First-principles data

Formula	Space group	Theory	Remark	ΔH<sub>f</sub> [eV per atom]
PbNdZnTaO<sub>6</sub>	F-43m	SevenNet-l3i5 (machine-learned potential)	-	-2.25
V6PtSi	Pm-3	GGA-PBE	-	-0.45
YGaAl4N6	Cm	GGA-PBE	-	-1.17
Sr<sub>2</sub>NiTeO<sub>6</sub>	I4/m	GGA-PBEsol	not the ground state	-1.90